DFT results

- CuC2N2S2 (P-1), +1% biaxial strain in the (010) plane: PBE+D3(BJ) d_max from C to its first coordination shell 1.182 angstrom, out-of-plane strain ε_⊥ for the (010) orientation -0.362 %